Simulation summary

| Crystal | Space group | System | Theory | Workfunction [eV] |
|---|---|---|---|---|
| Ti3In(1 0 0) surface | No. 59 | 11.8 Å thin film | DFT-PBEsol | 4.35 |